DFT results

Nb3ZnIn2 [P4/mmm], lattice fixed to that of Zr3ZnIn2; DFT (PBEsol); bulk modulus 80 GPa
Sr3Pb5O8 [I4mm]; r2SCAN meta-GGA; onset of strong absorption (10 per μm) 2.656 eV; reflectance at 589 nm 21.13 %; refractive index at 589 nm 2.701; extinction coefficient at 589 nm 0.000; refractive index at 193 nm 1.621; extinction coefficient at 193 nm 1.508
ScTaP2 [P4/mmm]; r2SCAN meta-GGA; density of states within about 0.2 eV of the Fermi level 0.475 states/eV per atom; mean Fermi velocity 7.111 10⁵ m/s
Fr3KBr4 [Cmmm], [010] axis strained uniaxially by +3%; r2SCAN meta-GGA; energy relative to the unstrained cell 3.198 meV/atom; uniaxial stress, positive in tension 0.712 GPa
NiAgIr6 [P4/mmm]; HSE06 hybrid DFT; calculated band gap 0.00 eV
Te [Pnnm]; HSE06+D3(BJ); calculated band gap 0.73 eV [expt.: Te (helical chains): band gap 0.33 eV]
PbZn4S3Se2 [Imm2]; HSE06 hybrid DFT; calculated smallest direct gap 2.276 eV
InGaPSb [R3m]; WC (remark: doubtful: it includes the strain energy of another functional's geometry); formation energy -0.06 eV per atom
TiRh2Al [Fm-3m]; DFT (PBEsol); formation energy -0.98 eV per atom
PdCu4 [Immm]; PET-OMAD-S (machine-learned potential); shear modulus (Hill average) 49.40 GPa; Young's modulus (Hill average) 134.4 GPa; Poisson's ratio (Hill average) 0.360; longitudinal speed of sound in a polycrystal 4.770 km/s; transverse speed of sound in a polycrystal 2.228 km/s; elastic Debye temperature 325.9 K
Hf2ZrMo3N6 [P-62m]; DFT (PBEsol); formation energy -1.12 eV per atom
copper metasilicate [Pmma], -0.8% (001) biaxial strain; AM05+SOC (remark: not the ground state); net magnetic moment 0.20 μB per atom